Simulation summary

(101) face of alpha-cristobalite SiO₂ carrying 4.9 hydroxyls per square nanometre as single silanols, surface O atom (bonded to Si, and to Si of the adsorbate; 0.4 Å below the adsorbate-free surface's top heavy atom) beside the adsorbed product of the step O-H* + Si(nPr)(OMe)3 → O-Si(nPr)(OMe)2* + MeOH, coverage 0.61 per nm² | PBEsol ΔSCF on r2SCAN+rVV10 geometries (remark: its lab check passed, but had no case like this; the product may have lower forms) | O 1s binding energy (referenced to the vacuum level of the adsorbate-free surface, calibrated to one measured line) 537.96 eV | ΔBE(O 1s) vs. the substrate peak 0.02 eV